First-principles data

NbMoS2Se2 in P-6m2, neutral Mo vacancy, 24-atom cell by r2SCAN+D3(BJ) → mean outward displacement of first-shell atoms from the defect site 0.004 Å, displacement d_max of the most displaced host atom 0.050 Å
B1 sodium iodide, V(I)[0] center, supercell of 32 atoms by GGA-PBEsol → mean outward displacement of first-shell atoms from the defect site -0.023 Å, displacement d_max of the most displaced host atom 0.023 Å
Sn6Ge3Si5 in P1, neutral Sn-on-Si antisite (next to 2 Si and 2 Sn), 28-atom cell by r²SCAN → mean outward displacement of first-shell atoms from the defect site 0.172 Å, displacement d_max of the most displaced host atom 0.187 Å
ordered Ge0.5Si0.5O2 in Cmmm, #65, V(Si)[0] center, supercell of 24 atoms by GGA-PBEsol → mean outward displacement of first-shell atoms from the defect site 0.116 Å, displacement d_max of the most displaced host atom 0.182 Å
ordered Ga0.25Al0.75P0.5Sb0.5 in P-4m2, #115, Al(Ga)[0] center, supercell of 32 atoms by GGA-PBE → mean outward displacement of first-shell atoms from the defect site 0.005 Å, displacement d_max of the most displaced host atom 0.009 Å
ordered Ga1.5Al0.5O3 in R3, #146, V(O)[0] center (site 1 of 2), supercell of 40 atoms by GGA-PBEsol → mean outward displacement of first-shell atoms from the defect site -0.067 Å, displacement d_max of the most displaced host atom 0.465 Å
Hf3TaSe7Te in P3m1, #156, V(Se)[0] center (site 2 of 7), supercell of 36 atoms by PBE+D3(BJ) → mean outward displacement of first-shell atoms from the defect site 0.403 Å, displacement d_max of the most displaced host atom 0.441 Å
RbO3Cl in R3m, neutral Cl vacancy, 35-atom cell by GGA-PBE → mean outward displacement of first-shell atoms from the defect site -0.439 Å, displacement d_max of the most displaced host atom 1.240 Å
ordered BeTe0.25Se0.75 in P-43m, #215, V(Se)[0] center, supercell of 32 atoms by r²SCAN → mean outward displacement of first-shell atoms from the defect site -0.089 Å, displacement d_max of the most displaced host atom 0.111 Å
ZnGa2S2Se2 in Cmm2, #35, V(Ga)[0] center, supercell of 28 atoms by LDA → mean outward displacement of first-shell atoms from the defect site -0.528 Å, displacement d_max of the most displaced host atom 0.825 Å
ordered Mg0.5Cd0.25Zn0.25O in P3m1, #156, V(Cd)[0] center, supercell of 32 atoms by GGA-PBEsol → mean outward displacement of first-shell atoms from the defect site 0.136 Å, displacement d_max of the most displaced host atom 0.500 Å
GaAlB4N6 in Cm, neutral N vacancy (site 4 of 6), 36-atom cell by r²SCAN → mean outward displacement of first-shell atoms from the defect site 0.175 Å, displacement d_max of the most displaced host atom 0.573 Å
NiCo3Si8 in Cmmm, #65, Co(Si)[0] center (next to 4 Co), supercell of 24 atoms by GGA-PBEsol → mean outward displacement of first-shell atoms from the defect site -0.005 Å, displacement d_max of the most displaced host atom 0.023 Å
inverse spinel magnesium gallate in Imma, #74, V(Mg)[0] center, supercell of 28 atoms by GGA-PBEsol → mean outward displacement of first-shell atoms from the defect site 0.099 Å, displacement d_max of the most displaced host atom 0.131 Å
ordered Ga0.5Al0.5P in R3m, #160, V(Ga)[0] center, supercell of 28 atoms by GGA-PBE → mean outward displacement of first-shell atoms from the defect site -0.071 Å, displacement d_max of the most displaced host atom 0.082 Å
orthorhombic potassium niobate, V(O)[0] center (5-fold site), supercell of 30 atoms by r²SCAN → mean outward displacement of first-shell atoms from the defect site 0.052 Å, displacement d_max of the most displaced host atom 0.150 Å